compound; space group; method; volume [Å³/atom]
Cu6S4SeTe; P3m1; PBEsol; 18.5